DFT results

Within Boltzmann equation in the hybrid HSE06, AgIn2AsTe2 [I-4m2] (temperature: 300) is found to have a direction-averaged lattice thermal conductivity κ_lat at room temperature from the HSE06 phonon BTE of 2.69 W/m-K, a phonon thermal conductivity κph in the direction where it is lowest, from the Boltzmann equation with HSE06 at room temperature of 1.72 W/m-K, a lattice thermal conductivity anisotropy ratio κ_max/κ_min at room temperature (BTE, HSE06) of 1.84, an average phonon linewidth-to-frequency ratio at room temperature from the Boltzmann transport equation with HSE06 of 2.80 % and a wave-like tunneling fraction of κL at room temperature from the Boltzmann transport equation with HSE06 of 3.00 %. alpha-strontium metatantalate (temperature: 300) was studied in Boltzmann equation in the hybrid HSE06, where its direction-averaged lattice thermal conductivity κ_lat at room temperature from the HSE06 phonon BTE equals 4.85 W/m-K, its phonon thermal conductivity κph in the direction where it is lowest, from the Boltzmann equation with HSE06 at room temperature equals 3.16 W/m-K, its lattice thermal conductivity anisotropy ratio κ_max/κ_min at room temperature (BTE, HSE06) equals 2.35, its average phonon linewidth-to-frequency ratio at room temperature from the Boltzmann transport equation with HSE06 equals 2.20 % and its wave-like tunneling fraction of κL at room temperature from the Boltzmann transport equation with HSE06 equals 11.93 %. Within Boltzmann equation in the hybrid HSE06, ordered Mg0.5Zn0.5S [Pna21, #33] (temperature: 300, grain: 20) is found to have a direction-averaged lattice thermal conductivity κ_lat at room temperature from the HSE06 phonon BTE of 12.69 W/m-K, a phonon thermal conductivity κph in the direction where it is lowest, from the Boltzmann equation with HSE06 at room temperature of 12.10 W/m-K, a lattice thermal conductivity anisotropy ratio κ_max/κ_min at room temperature (BTE, HSE06) of 1.10, an average phonon linewidth-to-frequency ratio at room temperature from the Boltzmann transport equation with HSE06 of 1.02 %, a wave-like tunneling fraction of κL at room temperature from the Boltzmann transport equation with HSE06 of 1.34 % and a directionally averaged HSE06 κL at room temperature with 20 nm grains of 2.89 W/m-K. ZnMnTe2 [P-4m2, #115] (temperature: 300) was studied in Boltzmann equation in the hybrid HSE06 (remark: without scattering by spins), where its direction-averaged lattice thermal conductivity κ_lat at room temperature from the HSE06 phonon BTE equals 11.16 W/m-K, its phonon thermal conductivity κph in the direction where it is lowest, from the Boltzmann equation with HSE06 at room temperature equals 10.60 W/m-K and its lattice thermal conductivity anisotropy ratio κ_max/κ_min at room temperature (BTE, HSE06) equals 1.08.